r2SCAN+rVV10 on rescaled rev-vdW-DF2 geometries run on O in place of one Ni atom 0.3 Å below the Ni/Si-terminated NiSi(111) surface, axes b < a < c, O relaxes off the site (remark: the same calculation in rev-vdW-DF2 missed its lab check on pure metals) finished: substitutional incorporation energy of O from H₂O gas, with H₂ released and the displaced Ni placed in ferromagnetic solid Ni = 0.23 eV
r2SCAN+rVV10 on rescaled rev-vdW-DF2 geometries run on single substitutional Pt impurity in the surface plane of Ru(0001) (remark: the same calculation in rev-vdW-DF2 missed its lab check on pure metals) finished: energy to replace one ruthenium atom with platinum using the elemental solids as reservoirs = -0.69 eV, segregation energy E_seg with respect to the same type of site at a depth of 4.2 Å (negative if this site is favoured) = -0.60 eV
BEEF-vdW on rescaled rev-vdW-DF2 geometries run on substitutional I at the Ti site 4.7 Å below the Si-terminated C54-TiSi2(111) surface, lattice constants ordered a < b < c (remark: the same calculation in rev-vdW-DF2 missed its lab check on pure metals; the clean surface is partly reconstructed) finished: substitution energy ΔE_sub (I source: HI gas minus 0.5 H₂, Ti sink: solid Ti) = 6.93 eV
r2SCAN+rVV10 on rescaled rev-vdW-DF2 geometries run on W occupying a single Al vacancy 5.5 Å below the γ-TiAl(110) surface with Al termination, orientation given in four-atom-cell notation (remark: the same calculation in rev-vdW-DF2 missed its lab check on pure metals; the slab may have a lower magnetic state) finished: energy to replace one aluminum atom with tungsten using the elemental solids as reservoirs = 1.10 eV
r2SCAN+rVV10 on rescaled rev-vdW-DF2 geometries run on substitutional tin impurity on a host site 2.3 Å below the stepped (321) face of molybdenum (remark: the same calculation in rev-vdW-DF2 missed its lab check on pure metals) finished: energy to substitute tin for molybdenum, with solid α-tin and solid molybdenum as reservoirs = 0.84 eV, segregation energy E_seg with respect to the same type of site at a depth of 4.0 Å (negative if this site is favoured) = 0.23 eV
r2SCAN+rVV10 on rescaled rev-vdW-DF2 geometries run on Si-terminated PtSi(011) surface with one Si atom at 3.1 Å depth replaced by Sb, lattice constants ordered b < a < c (remark: the same calculation in rev-vdW-DF2 missed its lab check on pure metals) finished: ΔE for host + SbH₃(g) → host with Sb in place of one Si + 3/2 H₂(g) + Si(s) = 0.28 eV, segregation energy E_seg with respect to the same type of site at a depth of 5.1 Å (negative if this site is favoured) = 0.02 eV
r2SCAN+rVV10 on rescaled rev-vdW-DF2 geometries run on Sn in place of one Si atom 0.6 Å below the Ni-terminated δ-Ni2Si(100) surface, axes b < a < c, Sn relaxes off the site (remark: the same calculation in rev-vdW-DF2 missed its lab check on pure metals; the clean slab may be magnetic) finished: energy to substitute tin for silicon, with solid α-tin and solid silicon as reservoirs = 0.46 eV
RPBE on rescaled rev-vdW-DF2 geometries run on single antimony atom substituted into the tungsten lattice 3.1 Å beneath the (100) face (remark: the same calculation in rev-vdW-DF2 missed its lab check on pure metals) finished: ΔE for host + SbH₃(g) → host with Sb in place of one W + 3/2 H₂(g) + W(s) = 1.10 eV, segregation energy E_seg with respect to the same type of site at a depth of 4.6 Å (negative if this site is favoured) = -0.49 eV
rev-vdW-DF2 run on single substitutional B impurity in the surface plane of Rh(111), boron relaxes away from the ideal site (remark: this method missed its lab check on pure metals) finished: ΔE for host + BH₃(g) → host with B in place of one Rh + 3/2 H₂(g) + Rh(s) = -0.61 eV, segregation energy E_seg with respect to the same type of site at a depth of 4.3 Å (negative if this site is favoured) = -0.84 eV
BEEF-vdW on rescaled rev-vdW-DF2 geometries run on Br in place of one Si atom in the top plane of the Mo/Si-terminated tetragonal MoSi2(110) surface, bromine relaxes away from the ideal site (remark: the same calculation in rev-vdW-DF2 missed its lab check on pure metals) finished: substitution energy ΔE_sub (Br source: HBr gas minus 0.5 H₂, Si sink: solid Si) = -0.58 eV, segregation energy E_seg with respect to the same type of site at a depth of 4.5 Å (negative if this site is favoured) = -4.98 eV
rev-vdW-DF2 run on C_Si in NiSi₂(111) (Si-terminated, top-plane site), carbon relaxes away from the ideal site (remark: this method missed its lab check on pure metals) finished: reaction energy for C substitution on the Si site, consuming CH₄(g) and producing 2 H₂(g) and Si(s) = 4.30 eV
BEEF-vdW on rescaled rev-vdW-DF2 geometries run on one copper atom incorporated on the niobium sublattice of NbSi₂ at 4.1 Å below the silicon-terminated (101̄2) face (remark: the same calculation in rev-vdW-DF2 missed its lab check on pure metals) finished: energy to replace one niobium atom with copper using the elemental solids as reservoirs = 3.36 eV
BEEF-vdW on rescaled rev-vdW-DF2 geometries run on Cl in place of one Si atom in the top plane of the Co/Si-terminated CoSi2(110) surface, Cl relaxes off the site (remark: the same calculation in rev-vdW-DF2 missed its lab check on pure metals; metastable, as the impurity lies lower away from the site) finished: substitution energy ΔE_sub (Cl source: HCl gas minus 0.5 H₂, Si sink: solid Si) = 0.28 eV, segregation energy E_seg with respect to the same type of site at a depth of 3.8 Å (negative if this site is favoured) = -3.05 eV
rev-vdW-DF2 run on single carbon atom substituted into the iridium lattice 2.2 Å beneath the (111) face, carbon relaxes away from the ideal site (remark: this method missed its lab check on pure metals) finished: reaction energy for C substitution on the Ir site, consuming CH₄(g) and producing 2 H₂(g) and Ir(s) = 3.60 eV, segregation energy E_seg with respect to the same type of site at a depth of 4.4 Å (negative if this site is favoured) = -0.97 eV
r2SCAN+rVV10 on rescaled rev-vdW-DF2 geometries run on one titanium atom incorporated at the ruthenium lattice site 4.2 Å below the ruthenium/silicon-terminated (110) surface of RuSi with the CsCl-type structure (remark: the same calculation in rev-vdW-DF2 missed its lab check on pure metals) finished: energy to replace one ruthenium atom with titanium using the elemental solids as reservoirs = 1.24 eV
RPBE on rescaled rev-vdW-DF2 geometries run on Mg-substituted tetragonal WSi₂(112) (Si-terminated, one Si → Mg, site depth 2.5 Å) (remark: the same calculation in rev-vdW-DF2 missed its lab check on pure metals) finished: energy to replace one silicon atom with magnesium using the elemental solids as reservoirs = 1.49 eV, segregation energy E_seg with respect to the same type of site at a depth of 4.4 Å (negative if this site is favoured) = -0.02 eV
RPBE on rescaled rev-vdW-DF2 geometries run on single zinc atom substituted into the copper lattice 2.1 Å beneath the (111) face (remark: the same calculation in rev-vdW-DF2 missed its lab check on pure metals) finished: energy to replace one copper atom with zinc using the elemental solids as reservoirs = -0.19 eV, segregation energy E_seg with respect to the same type of site at a depth of 4.1 Å (negative if this site is favoured) = 0.02 eV
r2SCAN+rVV10 on rescaled rev-vdW-DF2 geometries run on P in place of one Al atom in the top plane of the Al/Sc-terminated Al3Sc(111) surface (remark: the same calculation in rev-vdW-DF2 missed its lab check on pure metals) finished: ΔE for host + PH₃(g) → host with P in place of one Al + 3/2 H₂(g) + Al(s) = -0.93 eV, segregation energy E_seg with respect to the same type of site at a depth of 4.9 Å (negative if this site is favoured) = -0.80 eV
rev-vdW-DF2 run on Si-terminated ZrSi₂(021) surface with one Si atom at 5.3 Å depth replaced by I, axes c < a < b (remark: this method missed its lab check on pure metals) finished: substitution energy ΔE_sub (I source: HI gas minus 0.5 H₂, Si sink: solid Si) = 1.88 eV
rev-vdW-DF2 run on Ge in place of one Si atom 2.6 Å below the Si-terminated MnP-type RhSi(011) surface, axes b < a < c (remark: this method missed its lab check on pure metals) finished: energy to replace one silicon atom with germanium using the elemental solids as reservoirs = 0.68 eV, segregation energy E_seg with respect to the same type of site at a depth of 4.2 Å (negative if this site is favoured) = 0.05 eV